{"compound": "junction between In0.375Ga0.625As0.0625Sb0.9375 and Al0.5In0.5As, (001) orientation, at the in-plane lattice constant of In0.85Ga0.15As", "method": "HSE06+SOC", "electron barrier from the first layer into the second [eV]": -0.133, "hole barrier from the first layer into the second [eV]": 0.981, "computed first layer's gap [eV]": 0.318, "computed second layer's gap [eV]": 1.17}
{"compound": "junction between GaSb0.5As0.5 and Al0.9375Ga0.0625As0.25Sb0.75, (001) orientation, at the in-plane lattice constant of InP", "method": "HSE06+SOC", "electron barrier from the first layer into the second [eV]": 0.363, "hole barrier from the first layer into the second [eV]": 0.157, "computed first layer's gap [eV]": 0.741, "computed second layer's gap [eV]": 1.26}